First-principles data

[r2SCAN] CoF3 in R-3c: net spin moment = 0.00 μB per atom